Calculated properties

| formula | system | theory | remark | result |
|---|---|---|---|---|
| gas-phase dissociative electron attachment e⁻ + Si(SiMe3)Cl2 → Si(SiMe3)Cl + Cl⁻ | - | PBE0-D3(BJ)//ωB97X-D3(BJ) | not checked against measurements | thermochemical onset at 0 K 0.40 eV |
| polar orthorhombic (Pca21) Hf0.5Zr0.5O2 with Gd on 12.5% of the cation sites and Ta on 12.5% of the cation sites | stress-free, one quasi-random Hf12Zr12Gd4Ta4O64 cell | r2SCAN+rVV10 | not checked against measurements | mean high-frequency relative permittivity 4.93 |
| the reaction AlHI* → AlH* + I* on Al-terminated Al3Ta(110) | - | harmonic transition-state theory on r2SCAN+rVV10//rev-vdW-DF2 | the same calculation in rev-vdW-DF2 missed its lab check on barriers | log10(k1/s⁻¹), forward step, T = 200 °C 7.1; log10(k1/s⁻¹), forward step, T = 300 °C 8.1; log10(k1/s⁻¹), forward step, T = 400 °C 8.7; log10 kb (s⁻¹ per site, unit coverages) at 300 °C 12.1 |
| gas-phase reaction Ru(PhEt)(tBu-dad) → Ru(PhEt) + tBu-dad | PhEt: ethylbenzene, tBu-dad: 1,4-di-tert-butyl-1,4-diazabutadiene | ωB97M(2)//PBE0-D3(BJ) | not checked against measurements; the functionals disagree widely | bond dissociation enthalpy at 298 K 389.7 kJ/mol |
| an isolated pair of neutral O and Ar atoms | lowest electronic state found, relative to the separate atoms | scalar-relativistic Hartree-Fock | not checked against measurements | energy relative to the separated atoms at R = 0.1 Å 10688.3 eV; energy relative to the separated atoms at R = 0.125 Å 7512.2 eV; energy relative to the separated atoms at R = 0.15 Å 5553.5 eV; energy relative to the separated atoms at R = 0.2 Å 3301.5 eV; energy relative to the separated atoms at R = 0.25 Å 2086.9 eV; energy relative to the separated atoms at R = 0.3 Å 1384.3 eV |
| atomic O adsorbed on Al-terminated RuAl(100) precovered with 14.0 O per nm² | 1.07 nm² cell | optB88-vdW//rev-vdW-DF2 | the same calculation in rev-vdW-DF2 missed its lab check on clean surfaces; the surface itself rearranges; the layer rearranges into a lower form than its reference; may include a further rebuilding of the surface | formation energy w.r.t. H2O(g) + H2(g) -1.77 eV; change in E_ads with respect to the pristine surface (positive = less strongly bound) -0.47 eV |
| In-Ga-Zn oxide (amorphous, 2:2:1 metal atomic ratio) | O atom (bonded to 1 In, 1 Ga and 1 Zn at 1.87 to 2.02 Å), defect-free, quenched sample 4 | HSE06 on r2SCAN geometries | such values missed their lab check; a learned potential made the glass | ¹⁷O quadrupole coupling C_Q (eQV_zz/h) 5.59 MHz |
| H/Si(110) at a coverage of one H on every top-layer Si atom | etch step (*Si)(*SiH)2SiF + F2(g) → (*Si)(*SiH)SiF2 + *SiHF (F2 breaking the Si-Si chain bond), 1.25 nm² cell | HSE06-D3(BJ)//r2SCAN+rVV10 | its k-points omit Γ, so the gap may be too wide | calculated initial thin-slab band gap including surface states 2.51 eV; energy of the highest occupied state of the initial slab, referenced to vacuum -5.69 eV; energy of the lowest unoccupied state of the initial slab, referenced to vacuum -3.18 eV |